Rb6OTe2 [P-3m1] was studied in r²SCAN, where its electron effective mass equals 0.31 m₀. In the lab, PtCu3 (disordered fcc (A1), Fm-3m) shows a band gap of 0 eV (metallic, no gap). PtCu3 [No. 139] was studied in LDA, where its theoretical energy band gap equals 0.00 eV. Within HSE06, Ca2C3 [No. 12] is found to have an electron effective mass of 0.51 m₀. CaSnSb2O8 [No. 65] was studied in HSE06, where its theoretical direct band gap equals 2.647 eV. Within HSE06, FrRbAg2Te2 [No. 164] is found to have a heat of formation of -0.75 eV per atom. AgCuAl2S2Te2 [No. 5] was studied in optPBE-vdW, where its heat of formation equals -0.60 eV per atom. Within PET-OMAD-S (machine-learned potential), MgZnO2 [No. 65] (ε_biax = -0.75% in the (001) plane) is found to have an average κ_L at room temperature of 23.71 W m⁻¹ K⁻¹ and a mean phonon thermal conductivity κ_ph at room temperature, excluding phonon-isotope scattering of 25.10 W m⁻¹ K⁻¹. Within PBEsol, La2Au4Zn2GaSn [No. 21] is found to have a density of states within about 0.2 eV of the Fermi energy of 0.570 states/eV per atom.